Calculated properties

Q: What does PET-OMat-S (machine-learned potential) give for a 2D sheet of VS2 (space group P-3m1) (1 ML) (remark: doubtful: it includes the strain energy of another functional's geometry)?
A: The formation enthalpy is -0.87 eV per atom.

Q: What does PBE+D3(BJ) give for a 2D sheet of ordered In0.5Ga0.5Se0.5Te0.5 (space group R3m) (2L)?
A: The cleavage energy is 0.34 J/m^2.

Q: What does LDA+SOC give for Ti2HfCN2 (space group P3m1)?
A: The density of states N(E) averaged over approximately EF ± 0.4 eV is 0.351 states/eV per atom.

Task: estimate the DFT (PBE) result for Ta2NbC3 (space group Immm).
Answer: lattice parameter a 3.166 Å, lattice parameter b 4.479 Å, c 9.503 Å, crystallographic density Dx 12.10 g/cc, average nearest-neighbour interatomic distance 2.232 Å and minimum interatomic distance 2.230 Å

Q: What does rSCAN give for the (110) surface of SrCaPCl (space group P4/mmm) (15.2 Å film)?
A: The IP is 3.49 eV.

In experiments on TaC (phase not stated), the mean surface energy is 1.29 J/m² (1373 K).
Task: estimate the PET-OMat-S (machine-learned potential) result for the (110) surface of TaC (space group F-43m) (5.1 Å film).
Answer: surface formation energy 1.95 J/m^2

Q: What does PBE0@PBE give for a (110)-oriented surface of ordered Hf0.5Zr0.5O2 (space group I4_1/a) (3.6 Å thick)?
A: The IP is 7.64 eV.

Q: What does optB88-vdW give for a 2D sheet of ordered Hf0.5Zr0.5NCl (space group R3m) (1 ML)?
A: The conduction band minimum below the vacuum level is 4.85 eV.

Task: estimate the DFT (PBEsol) result for a (11-20)-oriented surface of Al2NP (space group P3m1) (3.5 Å thick).
Answer: conduction band minimum below the vacuum level 3.16 eV

When ZnS (F-43m) is measured, the electronic permittivity is 5.2 (sphalerite).
Q: What does PBE+U+D3(BJ) give for sphalerite (ZnS)?
A: The orientationally averaged electronic relative permittivity εr,∞ is 5.755.

Q: What does DFT (PBE) give for a (100)-oriented surface of tetragonal HfO2 (7.0 Å thick) (remark: doubtful: it includes the strain energy of another functional's geometry)?
A: The surface formation energy is 0.97 J/m^2.

Task: estimate the DFT (r2SCAN) result for the (11-20) surface of WC-type MoN (space group P-6m2) (4.3 Å film).
Answer: density of states N(E) averaged over approximately EF ± 0.2 eV 0.695 states/eV per atom

Task: estimate the SevenNet-l3i5 (machine-learned potential) result for Ag4Al3GaO8 (space group R-3m).
Answer: single-crystal elastic constant C44 15.78 GPa, frequency of the highest optical mode at Γ in the computed cell 652.6 cm⁻¹, mixing energy relative to AgGaO2 and AgAlO2 in the R-3m structure 4.180 meV atom⁻¹ and VRH Poisson's ratio 0.349

Q: What does r²SCAN+D3(BJ) give for a 2D sheet of BiSbTe3 (space group R3m) (3L) (remark: doubtful)?
A: The conduction band minimum below the vacuum level is 4.25 eV.

Q: What does SevenNet-0 (machine-learned potential) give for Al2YLaO6 (space group R32)?
A: The mean atomic volume is 10.8 Å³/atom.

Task: estimate the r²SCAN+SOC result for neutral H at an interstitial site in WTl2Cl6 (space group Fm-3m) (36-atom supercell, elemental reference states).
Answer: energy of formation 3.21 eV